First-principles data

Hf0.5Zr0.5O2 in the tetragonal P42/nmc structure with Ga replacing 6.25% of the cations, charge-balanced by vacancies on 1.56% of the O sites (Hf15Zr15Ga2O63 SQS supercell, one configuration, matched to the polar phase's (001) plane at -1% biaxial strain, own lowest-energy orientation) was studied in DFT-r2SCAN (remark: the same calculation in r2SCAN+rVV10 missed its lab check; the tetragonal cell is distorted, and is tetragonal only on average; linear only in small fields), where its average clamped static dielectric constant equals 43.7, its ε_⊥ at constant strain (4-fold axis in-plane) equals 65.5, its lowest principal static dielectric constant at constant strain equals 19.0, its middle eigenvalue of the static dielectric tensor at fixed strain equals 46.3 and its largest principal static ε_r at constant strain equals 65.6.

ZrO2 in the monoclinic P21/c phase, La substituting on 3.12% of cation sites and F on 1.56% of anion sites (fully relaxed, single Zr31LaO63F SQS) was studied in DFT-HSE06, where its average clamped static dielectric constant equals 19.6, its lowest principal static dielectric constant at constant strain equals 16.8, its middle eigenvalue of the static dielectric tensor at fixed strain equals 20.0 and its largest principal static ε_r at constant strain equals 22.0.